clean ruthenium (0001) surface, reaction HfCp(NMe2)3 → Hf(C5H5)(NMe2)2* + NMe2* (HfCp(NMe2)3 = (cyclopentadienyl)tris(dimethylamido)hafnium) at a full inhibitor layer of 3-hexyne (bound by hexyne → C6H9* + ½ H2; 3.2 per nm²), 10 Pa gas pressure, 1.57 nm² cell; transition-state theory on r2SCAN+rVV10 (remark: not checked against measurements; from a constrained structure, not a true saddle; the inhibitors move aside, over an unknown barrier; with estimated vibrations); log10 of the prefactor of the reaction from the adsorbed state in s⁻¹ (250 °C): 8.4; log10 of the rate constant of the reaction from the adsorbed state in s⁻¹ (250 °C): -24.8
amorphous SiO$_{2}$ film surface with an areal OH density of 4.1/nm², reaction O-[C3H9Si]* + Ru(acac)2(CO)2 → O-Ru(acac)(CO)2* + [C3H9Si]acac (Ru(acac)2(CO)2 = bis(acetylacetonato)dicarbonylruthenium) at a full inhibitor layer of (dimethylamino)trimethylsilane (bound by SiMe3(NMe2) + H* → SiC3H9* + C2H7N; 2.8 per nm²), less one molecule per cell,, 10 Pa gas pressure, 1.45 nm² cell; transition-state theory on r2SCAN+rVV10 (remark: not checked against measurements; a higher saddle may lie on the way; crowded by its periodic images; one patch of a glass that a learned potential made; the slab has a lower form; with estimated vibrations); log10 of the prefactor of the reaction from the adsorbed state in s⁻¹ (250 °C): 11.0; log10 of the rate constant of the reaction from the adsorbed state in s⁻¹ (250 °C): -18.2